DFT results

According to r2SCAN, hexagonal LaPt₂Sn in P6₃/mmc has a heat of formation of -1.0 eV atom⁻¹.

At the r²SCAN+U level, tetragonal MnInTaO₆ in P4₂nm shows an energy offset ΔE to the next same-spin valence band of 0.24 eV.